A 2D slab of HfO2S3SeZr (-2% equibiaxial in-plane strain) was studied in DFT-LDA (remark: doubtful), where its ionization energy equals 4.99 eV. Within r2SCAN meta-GGA, ordered CdSn0.5Ge0.5As2 (No. 82) is found to have a crystallographic density D_x of 5.534 g/cm3, an average nearest-neighbor distance ⟨d_NN⟩ of 2.523 Å, a lattice constant a of 6.063 Å, a unit-cell parameter c of 11.68 Å and a mean Sn-site bond distance (CN = 4) of 2.623 Å. Within GGA-PBE, a 2D slab of BaGeO2 is found to have an ionization energy of 3.01 eV. MnFeCo2Ni4 intermetallic (No. 12) (-2.4% uniaxial strain parallel to [001]) was studied in GGA-PBE, where its average DOS within approximately ±0.2 eV of the Fermi level equals 1.008 states/eV per atom, its spin polarization ratio near the Fermi energy equals -10.30 % and its largest local spin magnetic moment μ_spin equals 2.790 μ_B. hexagonal tantalum diboride was studied in CHGNet 0.3.0 (machine-learned potential) (remark: without LO-TO splitting), where its ω_max(Γ) equals 626 cm-1. FLaMg2Te3 (No. 187) (+2.4% biaxial (0001) strain at constant perpendicular cell length) was studied in GGA-PBEsol, where its min. optical phonon freq. at Γ (imag. as negative) equals 59.11 cm-1 and its mean high-frequency relative permittivity equals 8.625. Within PET-OMat-S (machine-learned potential), KSn2NF2 (P-6m2) (at 2 GPa) is found to have an atomic volume of 17.5 Å³/atom. Within MACE-MPA-0 (machine-learned potential), the strontium tin zirconium oxide Sr2SnZrO6 (No. 25) (pressure: 8 GPa) (remark: doubtful) is found to have an atomic volume of 13.6 Å³/atom. AuCu2O4Sb (No. 10) was studied in GGA-PBEsol, where its atomic volume equals 13.1 Å³/atom. ZrSSe (P3m1) was studied in PBE+D3(BJ), where its atomic volume equals 23.1 Å³/atom. the ruthenium cobalt hydride RuCoH3 (No. 63) was studied in optB86b-vdW, where its magnetization M equals 0.42 μB per atom. AsCuSiZr (No. 129) was studied in SevenNet-l3i5 (machine-learned potential), where its formation energy per atom equals -0.61 eV per atom. hexagonal perovskite rubidium nickel chloride was studied in GGA-PBE, where its computed E_g equals 1.17 eV. the scandium indium iron oxide ScIn2Fe3O9 (No. 36) was studied in r2SCAN meta-GGA, where its largest local spin magnetic moment μ_spin equals 4.040 μ_B. ordered In0.5Ga0.5Se (No. 160) ((0001) plane strained biaxially by -1%) was studied in PBE+D3(BJ), where its lattice constant a equals 3.855 Å, its unit-cell parameter c equals 24.51 Å, its crystallographic density D_x equals 5.411 g/cm3, its average nearest-neighbor distance ⟨d_NN⟩ equals 2.561 Å, its shortest In nearest-neighbour distance equals 2.614 Å and its longest In bond length in the first coordination shell equals 2.620 Å. A 2D slab of carbon (+2% in-plane uniaxial strain perpendicular to the shortest lattice vector) was studied in GGA-PBEsol, where its WF equals 4.37 eV.